Computed values

Q: What does transition-state theory on optB88-vdW//r2SCAN+rVV10 give for the reaction Ru(tmm)(CO)3 → Ru(tmm)(CO)2* + CO* (Ru(tmm)(CO)3 = tricarbonyl(trimethylenemethane)ruthenium) on bare Ru(0001) surface (1.01 nm² periodic slab, gas held at 10 Pa) (remark: r2SCAN+rVV10 missed its lab check on sticking probabilities; an unconfirmed saddle; the adsorbed molecule has a nearly broken bond; the product can fall back, so it assumes a further step that takes 1 s; with estimated vibrations)?
A: The log10 of the net rate per site in s⁻¹, ignoring competing reactions (150 °C) is 3.2, the log10 of the net rate per site in s⁻¹, ignoring competing reactions (250 °C) is 2.7, the log10 of the net rate per site in s⁻¹, ignoring competing reactions (350 °C) is 2.4 and the log10 of the net rate per site in s⁻¹, ignoring competing reactions (450 °C) is 2.2.

Q: What does r2SCAN+rVV10 give for Mg-Si co-doped wurtzite AlN with 16.7% Mg and 16.7% Si on the cation sites (single-domain (0001) epitaxial film, +3% biaxial strain, alloy modeled by one Al$_{32}$Mg$_{8}$Si$_{8}$N$_{48}$ SQS) (remark: this method missed its lab check)?
A: The piezoelectric constant d33,f of a clamped film (along its normal) is 7.91 pm/V.

Q: What does r2SCAN+rVV10 give for a C atom (bonded to 3 H and N; 2.8 Å above the adsorbate-free surface's top heavy atom; one of 4 alike) of intact adsorbed Sn(NMe2)4 on bare Mo(110) (coverage 0.89 per nm²) (remark: at best metastable, as a reacted form is lower)?
A: The shortest bond length C-H is 1.10 Å, the longest bond length C-H is 1.11 Å and the bond length C-N is 1.45 Å.

Task: estimate the r²SCAN result for interstitial hydrogen in amorphous In$_{2}$O$_{3}$ (-1 charge state, H–In bond lengths 1.87 Å and 1.98 Å, shortest H···O distance 2.66 Å) (remark: a learned potential made the glass; this method's wavenumbers just missed their lab check).
Answer: highest harmonic wavenumber of H 1489 cm-1 and Bader charge of H -0.48 e